DFT results

[RPBE//rev-vdW-DF2] CHCHCHCHCH* → CHCHCCHCH* + H* step on the Si-terminated PtSi(011) slab (axes b < a < c): energy barrier for the surface reaction from the adsorbed initial state = 0.95 eV
[scalar-relativistic r2SCAN] Sn + Lu system (two neutral atoms in free space), lowest electronic state identified: highest occupied molecular orbital energy at a separation of 0.9 Å = -4.06 eV, highest occupied molecular orbital energy at a separation of 1 Å = -4.09 eV, highest occupied molecular orbital energy at a separation of 1.1 Å = -4.31 eV, highest occupied molecular orbital energy at a separation of 1.2 Å = -4.11 eV, highest occupied molecular orbital energy at a separation of 1.3 Å = -4.53 eV, highest occupied molecular orbital energy at a separation of 1.4 Å = -4.46 eV
[optB88-vdW//rev-vdW-DF2] reaction C2H5* → CH3* + CH2* on Si-terminated MnP-type RhSi(011) (axes b < a < c) (remark: not checked against measurements): ΔE of reaction with adsorbates at infinite separation = 0.31 eV
[r2SCAN on HSE06 geometries] monoclinic hafnium oxide in P21/c, complex formed by substitutional C on the O site and substitutional C on the O site, charge +1, spin 1/2, on the O site with 3 Hf at a mean 2.08 Å and the O site with 3 Hf at a mean 2.08 Å, about C1 symmetry, nucleus: C with 1 C at 1.30 Å and 3 Hf at 2.29 to 2.62 Å, part of the defect and with the most spin: local spin population from Voronoi analysis = 0.266 electrons